Calculated properties

HSE06 on r2SCAN geometries predicts that a Zn atom (neighbours O at 1.96, 2.08 and 2.12 Å; H at 1.62 Å; nearest metal Zn at 2.88 Å; 1.62 Å from the defect) at an O vacancy holding one H (charge -1; as H on metal; the missing O was bonded to 1 In, 1 Ga and 1 Zn; nearest metals Ga at 1.4 Å, In at 1.7 Å, Zn at 2.2 Å, Zn at 3.3 Å and In at 3.5 Å) in am-InGaZnO4 (remark: such values missed their lab check; a learned potential made the glass; metals trap two of the electrons, and in HSE06 such forms are almost never as stable as charge +1) has a ⁶⁷Zn NMR quadrupolar coupling parameter C_Q of 21.9 MHz and an asymmetry parameter η of the electric field gradient tensor of 0.12.